Simulation summary

TaNb2N3 (P2_1/m)
functional: DFT (r2SCAN)
minimum distance from N to its nearest neighbors: 2.165 Å
maximum first-shell N–neighbour separation r_max: 2.298 Å